Crystal & Case & Theory & Remark & Greatest distance of any O atom from its ideal site [Å] \\
\hline
anatase-type TiO₂ with Ti-site co-doping by 1 Y and 1 P per 16 formula units & cell relaxed to zero stress, most favorable configuration found, in space group Pm & r²SCAN+rVV10 & not checked against measurements & 0.64 \\
8-formula-unit BaTiO₃ perovskite supercell with 1 C substituted for Ti & unstressed R3m structure & r²SCAN+rVV10 & not checked against measurements; functionals give different forms of the perovskite cell & 0.34 \\